DFT results

Crystal	Space group	expt.	Method	E<sub>f</sub> [eV atom⁻¹]
HSi<sub>2</sub>O<sub>3</sub>Cl	P1	-	optB86b-vdW	-2.1
RhPtCu<sub>2</sub>Zn<sub>4</sub>	I4/mmm	-	DFT (r2SCAN)	-0.3
Cs3Ag3Sb2	R-3m	-	hybrid DFT (HSE06)	-0.4
ZrMo2O8	C2/m	-	r2SCAN+rVV10	-2.5
RhAl<sub>3</sub>	Pm-3n	-	DFT (PBE)	-0.6
Ca<sub>3</sub>Mn<sub>2</sub>N<sub>2</sub>F<sub>4</sub>	Immm	-	DFT (r2SCAN)	-2.6
Sr<sub>4</sub>AsS<sub>2</sub>	Cmmm	-	r2SCAN+rVV10	-1.8
NaAuSc<sub>2</sub>O<sub>4</sub>	P-3m1	-	DFT (r2SCAN)	-2.8
ordered Sr<sub>0.5</sub>Ca<sub>0.5</sub>AgBi	P3m1	-	HSE06+D3	-0.7
Co8H	Cmmm	-	DFT (r2SCAN)	0.0
cobalt triphosphide (CoP<sub>3</sub>)	Im-3	formation enthalpy -48.9 kcal/mol (298 K)	DFT (r2SCAN)	-0.5
RbZnP	P6<sub>3</sub>/mmc	-	LAK	-0.6